DFT results

Compound  Symmetry  System  Functional  Remark  Result  experimental value
rhombohedral BaLa2Co  R3m  -  MACE-MPA-0 (machine-learned potential)  without LO-TO splitting  highest zone-center phonon frequency 132 cm⁻¹  -
orthorhombic Ir2CuZn4  Cmmm  -  DFT-r2SCAN  -  density 11.62 g/cm³; mean distance to the nearest neighbour 2.525 Å; lattice constant a 5.978 Å; lattice constant b 8.250 Å; lattice constant c 4.113 Å; mean distance from the Cu site to its 12 nearest neighbours 2.669 Å  -
monoclinic AlGaSb2O8  P2  -  DFT-PBEsol  -  volume 10.4 Å³ per atom  -
CoRh3S8  R-3m  -  v2-sregTM  -  density of states within about 0.4 eV of the Fermi level 0.904 states/eV per atom  -
Ag2InBSe4  I-4  -  r2SCAN-L  -  mean electron effective mass 0.11 electron masses  -
orthorhombic YSF (yttrium sulfide fluoride)  Pnma  -2% (001) biaxial strain  DFT-PBEsol  without LO-TO splitting  highest zone-center phonon frequency 453 cm⁻¹  -
InAl3Sb4  Pmm2  +1.6% uniaxial strain along [100]  PBE0  -  calculated smallest direct gap 2.231 eV  -
hexagonal Ca2NI  P63/mmc  +1% (10-10) biaxial strain  DFT-PBEsol  -  static dielectric constant 15.3  -
A15 V3Au  -  +1.2% (001) biaxial strain  DFT-HSE06  -  energy relative to the unstrained cell 6.150 meV/atom; mean in-plane stress, positive in tension 5.747 GPa  -
cubic ZrNiCuAl  F-43m  (001) plane strained biaxially by +1.5%, remaining dimensions unchanged  EAM (force field)  -  lowest optical phonon at the zone centre (negative if imaginary) 151.4 cm⁻¹  -
monoclinic CaTl2I4  C2/m  -1.2% [010] uniaxial strain  DFT-PBEsol  -  lowest optical phonon at the zone centre (negative if imaginary) 23.26 cm⁻¹; mean electronic relative permittivity 4.982; long-wavelength refractive index (mean over directions) 2.232  -
monoclinic Cu2Ga2TeSe3  C2  -  DFT-r2SCAN  doubtful: the differences between the cells may be largely numerical noise or rounding  mean linear thermal expansion coefficient at 300 K 9.367 10⁻⁶/K  -
hexagonal PbAt2  P63mc  -  DFT (LDA)  -  hole mass (harmonic mean over directions) 0.356 m_e; shear modulus (Hill average) 8.04 GPa; Young's modulus (Hill average) 20.89 GPa; elastic constant C11 30.15 GPa; elastic constant C12 12.83 GPa  -
rhombohedral RbBrCl2  R-3m  -  DFT (LDA)  -  volume 26.8 Å³ per atom  -
Ta3Nb4  I4/mmm  +1.5% biaxial strain in the (110) plane  DFT-HSE06  -  density of states within about 0.2 eV of the Fermi level 1.169 states/eV per atom; energy relative to the unstrained cell 3.341 meV/atom; mean in-plane stress, positive in tension 2.145 GPa  -
zinc-blende CdTe  F-43m  +1.5% shear strain between [110] and [001]  PET-OMAD-S (machine-learned potential)  -  energy relative to the unstrained cell 0.435 meV/atom; shear stress 0.281 GPa  -
hexagonal CoMoN2  P63mc  -  PET-OMat-S (machine-learned potential)  -  formation energy -0.19 eV per atom  -
monoclinic Ag2HgCl2Br2  C2  shear strain of +3.38% between the [001] and [010] directions  GW (G₀W₀@r2SCAN)  -  calculated smallest direct gap 2.954 eV  -
tetragonal Ca2Au  I4/mmm  at the lattice parameters of Ca2Rh  HISS  doubtful  density of states within about 0.2 eV of the Fermi level 0.591 states/eV per atom  -
Cd2Zn5S5Te2  R3m  -  DFT-r2SCAN  without LO-TO splitting  highest zone-center phonon frequency 331 cm⁻¹  -
hexagonal CaAuAl  P-62m  -  PET-MAD-S 1.6 (machine-learned potential)  -  formation energy -0.70 eV per atom  -
W2IrCo  I4/mmm  -  vdW-DF-cx  -  formation energy -0.13 eV per atom  -
tetragonal MoPt  P4/mmm  -  PET-OMat-S (machine-learned potential)  -  volume 15.4 Å³ per atom  -
tetragonal NbRuZn2  P4/mmm  -  DFT-r2SCAN  -  resistivity times mean free path, ρλ (in the basal plane) 6.239 10⁻¹⁶ Ω m²; resistivity times mean free path, ρλ (along c) 12.30 10⁻¹⁶ Ω m²  -
monoclinic Sn2Ge2STe2Se  Pm  -  DD-r2SCANH  -  calculated band gap 0.81 eV  -
tetragonal VWMo2Si8  P4/mmm  -  DFT-HSE06  -  bulk modulus 223 GPa  -
In3Sb2  P-3m1  -  DFT-r2SCAN  -  resistivity times mean free path, ρλ (along c) 33.90 10⁻¹⁶ Ω m²  -
KHCl2  R-3m  on the lattice of TlHCl2  DFT-HSE06  -  calculated smallest direct gap 6.521 eV  -
orthorhombic ordered HfSi0.75Ge0.25  Pmm2  -  DFT-r2SCAN  -  density 8.939 g/cm³; mean distance to the nearest neighbour 2.721 Å; lattice constant a 3.763 Å; lattice constant b 6.606 Å; lattice constant c 6.506 Å; mean distance from the Hf site to its 10 nearest neighbours 3.045 Å  -
trigonal Sn2GePb9  P3m1  -  DFT-PBEsol  -  formation energy 0.31 eV per atom  -
orthorhombic ordered GaP0.8As0.2  Imm2  -  PET-OMat-S+D3(BJ) (machine-learned potential)  without LO-TO splitting  highest zone-center phonon frequency 384 cm⁻¹  -
rock salt scandium mononitride  Fm-3m  +4.5% [111] uniaxial strain, lateral dimensions fixed  HSEsol  -  calculated smallest direct gap 1.796 eV; energy relative to the unstrained cell 32.23 meV/atom; uniaxial stress, positive in tension 20.51 GPa  unstrained ScN (rock-salt, Fm-3m): smallest direct gap 2.1 eV